{"compound": "4H-SiC", "space_group": "P63mc", "system": "Cu on Si's site, 4H polytype, charge -2, spin 1/2, on the hexagonal site of Si, about Cs symmetry, nucleus: C with 4 Si at 1.88 to 1.90 Å, 4.76 Å from the atom with the most spin, mean of 4 alike", "method": "DD-PBE0 on HSE06 geometries", "isotropic ¹³C hyperfine coupling constant [MHz]": 3.32, "¹³C anisotropic hyperfine parameter b (A∥ = a + 2b) [MHz]": 1.03, "Voronoi spin population of the atom [electrons]": 0.008}